DFT results

optB86b-vdW run on carbon dioxide (CO₂) (space group I4̄2d, tetragonal) finished: calculated energy band gap = 7.68 eV
r2SCAN+rVV10 run on W₂S₅ (space group Amm2, orthorhombic) (remark: without spin-orbit coupling) finished: calculated energy band gap = 0.00 eV
hybrid DFT (HSE06) run on P₁₂O₂₅ (space group P2₁/m, monoclinic) finished: calculated energy band gap = 6.61 eV
DFT (r2SCAN) run on ZrMo2O8 (space group C2/c) finished: calculated energy band gap = 3.32 eV
hybrid DFT (HSE06) run on Cs3Sc3Ti2S10 (space group Cm) finished: calculated energy band gap = 1.33 eV
hybrid DFT (HSE06) run on Zn₂ScNbN₄ (space group Pm, monoclinic) finished: calculated energy band gap = 2.41 eV
hybrid DFT (HSE06) run on hafnium sesquioxide (Hf₂O₃) (space group P4₂/nmc, tetragonal) finished: calculated energy band gap = 0.00 eV
hybrid DFT (HSE06) run on Cs₁₂GaGe₄NbS₁₈ (space group Cm, monoclinic) finished: calculated energy band gap = 1.74 eV